Simulation summary

crystal; space group; system; method; result
NaNbSe₂; No. 194; -; HSE06@PBE; calculated energy band gap 0.84 eV
GeSn4; R-3m; +2.4% uniaxial strain along [010]; GFN1-xTB (tight binding); cell volume per atom 32.0 Å^3/atom